crystal, space group, system, theory, remark, ω_max(Γ) [cm-1]
rhombohedral Ni3C, -, "biaxially strained by +2% in the (10-10) plane, cell otherwise fixed", PET-OMAD-S (machine-learned potential), without LO-TO splitting, 686
Ti2PtPd, No. 65, -, EAM (force field), without LO-TO splitting, 283
Na2LiRhCl6, No. 146, +0.8% axial strain in the [0001] direction, r²SCAN, without LO-TO splitting, 323
CdMg3O4, R-3m, -, PET-OMat-S (machine-learned potential), without LO-TO splitting, 613